Computed values

According to GGA-PBEsol, Ba_Rb (site 2 of 2) in Rb2PdF2Cl2 (No. 25) (on 1 of 8 sublattice sites) (remark: doubtful: the moment doesn't fit the electron count, so bands are partly filled on this k-mesh) has a total spin moment ms of the cell of 0.804 Bohr magnetons and a largest single-site spin moment (m_max) of 0.122 Bohr magnetons.
According to r²SCAN, a Hf3Al2(100) slab (No. 136) (15.0 Å thick film) has a mean nearest-neighbor separation of 2.755 angstrom, a film thickness t from the outermost nuclear positions of 14.04 angstrom and a shortest nearest-neighbor distance of 2.592 angstrom.
At the r²SCAN level, Ge_P (site 2 of 4) in InAl7P4As4 (No. 6) (on 1 of 16 sublattice sites) shows a substitution energy E_sub of 2.51 eV.
According to GGA-PBEsol, CaIn2SnBi2 (No. 26) has a cell volume per atom of 29.5 A^3/atom.
According to MS-PBEl, P_S in Rh3Bi2S2 (No. 199) (on 1 of 8 sublattice sites) (remark: doubtful: it includes the strain energy of another functional's geometry) has a substitution energy E_sub of 0.22 eV.
According to HISS, Y2IrAuC (No. 123) has a N(E) within ~0.4 eV of EF of 0.255 states/eV per atom, a GH of 68.81 GPa, a VRH Young's modulus of 176.2 GPa, a single-crystal elastic constant C11 of 224.5 GPa, a single-crystal elastic constant C12 of 44.97 GPa and a single-crystal elastic constant C13 of 62.75 GPa.
At the PET-OMAD-S (machine-learned potential) level, Nb2WSiGe5 (C2) shows an incompressibility of 162 GPa.
According to r²SCAN, the (100) surface of KLi2As (Pmmn) (8.9 Å film) has an E_vac − E_VBM of 3.58 eV.